yttrium titanium tantalate (space group P-31c) | r²SCAN (remark: has imaginary modes; without LO-TO splitting) | highest phonon wavenumber at q = 0 (without LO–TO splitting) 759 cm^-1
KHg(CN)2I (space group Cmcm) | r2SCAN+rVV10 (remark: without LO-TO splitting) | highest phonon wavenumber at q = 0 (without LO–TO splitting) 2240 cm^-1
SrBr2 (space group Pnma) | r2SCAN+rVV10 (remark: without LO-TO splitting) | highest phonon wavenumber at q = 0 (without LO–TO splitting) 159 cm^-1
methylammonium hexafluorosilicate (space group Pnnm) | r2SCAN+rVV10 (remark: without LO-TO splitting) | highest phonon wavenumber at q = 0 (without LO–TO splitting) 3371 cm^-1
Al3BC3 (space group P6_3cm) | r²SCAN (remark: without LO-TO splitting) | highest phonon wavenumber at q = 0 (without LO–TO splitting) 1675 cm^-1
Ba3CoRu2O9 (space group Cmcm) | r2SCAN+U (remark: without LO-TO splitting) | highest phonon wavenumber at q = 0 (without LO–TO splitting) 736 cm^-1
Ba3SrRhO6 (space group R-3c) | r²SCAN (remark: without LO-TO splitting) | highest phonon wavenumber at q = 0 (without LO–TO splitting) 531 cm^-1
Rb2CuTaS4 (space group Fddd) | r2SCAN+rVV10 (remark: without LO-TO splitting) | highest phonon wavenumber at q = 0 (without LO–TO splitting) 439 cm^-1